DFT results

Within r²SCAN-D4//ωB97X-D3(BJ), the Ru(CO) + Cl channel of gas-phase RuCl(CO) dissociation (remark: not checked against measurements; a ground state's spin is unsure) is found to have a BDE(0 K) of 3.61 eV.
the gas-phase dissociative ionization e⁻ + MeNH2 → CH3 + NH2⁺ + 2 e⁻ (parent molecule: methylamine) was studied in ωB97M-V//ωB97X-D3(BJ), where its thermochemical threshold E_th(0 K) equals 14.69 eV.
A carbon–carbon defect pair (C_{O}–C_{O}) in monoclinic Ga2O3 (charge -2, at a 3-fold site of O, Ci but nearly C2h symmetry, local vibrational mode: the highest of 3, shared by the defect's C and C) was studied in RPBE at r²SCAN's lattice (remark: its lab check passed, but had no case like this), where its harmonic wavenumber equals 923 cm^-1.
Within r²SCAN-D4//ωB97X-D3(BJ), the gas-phase dissociative electron attachment e⁻ + In(EtCp)Me2 → InMe2 + EtCp⁻ (remark: not checked against measurements) is found to have a thermochemical threshold E_th(0 K) of 0.79 eV.
Within rev-vdW-DF2, the reaction CNH2* → CNH* + H* on Al/Sc-terminated Al3Sc(111) is found to have a N-H separation at the saddle point for the dissociating bond of 1.51 Å, a transition-state imaginary-mode wavenumber with immobile slab atoms, sign dropped of 1273 cm^-1, a net Bader charge of the adsorbate at the transition state of -1.88 e and a zero-point vibrational energy correction to the forward reaction barrier of -0.24 eV.
The reaction H* → H(g) (desorption of a radical) at a surface Al atom on otherwise clean (110)-oriented AlAs surface (a neighbouring As bears nothing, 1.36 nm² cell) was studied in RPBE//r²SCAN+rVV10 (remark: not checked against measurements), where its E_desorption equals 1.49 eV.
Within r²SCAN+rVV10, the reaction Ru(tmm)(CO)3 → Ru(tmm)(CO)2* + CO* (Ru(tmm)(CO)3 = tricarbonyl(trimethylenemethane)ruthenium) at a full inhibitor layer of CF3COOH (bound by CF3COOH → C2O2F3* + ½ H2; 6.3 per nm²) on clean Ru(0001) (1.57 nm² cell) (remark: not checked against measurements; a structure isn't fully relaxed; a surface atom is drawn up, over an unknown barrier; its electronic state is in doubt; other bonds change too; the inhibitors move aside, over an unknown barrier; the top may be a constrained point on the way into the layer) is found to have a ΔE_TS (vs. separated reactants) of 5.71 eV and an E_TS(inhibited) − E_TS(uninhibited), each at its best site of 9.64 eV.
The reaction MoCl5 → MoCl4* + Cl* at a full inhibitor layer of C6H6 (bound by C6H6 → C6H5* + ½ H2; 2.7 per nm²) on clean W(110) (1.48 nm² cell, gas at 10 Pa) was studied in transition-state theory on optB88-vdW//r²SCAN+rVV10 (remark: not checked against measurements; each molecule is taken to wait as the bound ion; from a constrained structure, not a true saddle; the adsorbed precursor is ionized, so this holds only at about one per cell; the inhibitors move aside, over an unknown barrier; the product can fall back, so it assumes a further step that takes 1 s; the rate leaves out the wait in a deeper state, so may be far too fast; the top may be a constrained point on the way into the layer; with estimated vibrations), where its log10 of the net rate per site in s⁻¹ at 250 °C, ignoring competing reactions equals -4.5, its log10 of the net rate per site in s⁻¹ at 400 °C, ignoring competing reactions equals -1.9 and its log10 of the net rate per site in s⁻¹ at 550 °C, ignoring competing reactions equals -2.7.